Calculated properties

According to r²SCAN, near-interfacial V_O defect with one F atom added, a-Al<sub>2</sub>O<sub>3</sub> on a-InGaZnO<sub>4</sub> (0.7 Å into the amorphous InGaZnO4 from interface 2) (remark: one site in one model; a lower structure may be missing; not checked against measurements) has a binding energy (positive if bound) relative to interstitial F 6.3 Å into the amorphous InGaZnO4 (Fermi level at the VBM of amorphous InGaZnO4) of 2.27 eV.